| compound | space group | case | theory | remark | surface energy [J/m2] | lab value |
|---|---|---|---|---|---|---|
| (001) Mn2 Ru3 surface | Immm | film 13.3 angstroms in thickness | PET-OMat-S (machine-learned potential) | not the ground state | 2.7 | - |
| AuAgAl | R3m | (11-20) surface, 5.9 Å film | MACE-MPA-0 (machine-learned potential) | - | 0.8 | - |
| ZrO2 | P42/nmc | (100) surface, 5.4 Å film | LDA | doubtful: it includes the strain energy of another functional's geometry | 2.2 | ZrO2 (tetragonal, P42/nmc): mean surface energy = 0.9 J/m² (nanostructure, surface enthalpy, nanocrystalline samples, area from XRD crystallite size, oxide melt solution calorimetry) |
| (110) half-Heusler ScNiSb surface | - | film 6.4 angstroms in thickness | PBE | doubtful: it includes the strain energy of another functional's geometry | 1.4 | - |